Compound  System  Method  Highest harmonic vibrational frequency [cm^-1]
neutral complex [FeCl2(OH)(H2O)2] in water  distorted trigonal bipyramidal, sextet  B3LYP-D4/C-PCM with no outer waters  3816
neutral complex [Ta(O2)(OH)3(H2O)2] in water  distorted pentagonal bipyramidal, singlet, ligand bound by 2 O; ligand, in any protonation state: peroxide  B3LYP-D4/C-PCM with no outer waters  3827
[Fe(C2O4)(H2O)4]+ in aqueous media  octahedral, sextet, ligand bound by 2 carboxyl O; ligand, in any protonation state: oxalate  B3LYP-D4/C-PCM with no outer waters  3811
[In(C6H5O7)(OH)(H2O)2]⁻ in aqueous solution  distorted octahedral, singlet, ligand bound by 1 alcohol OH and 2 carboxyl O, protonated at coordinated alcohol O; ligand, in any protonation state: citrate  B3LYP-D4/C-PCM with no outer waters  3807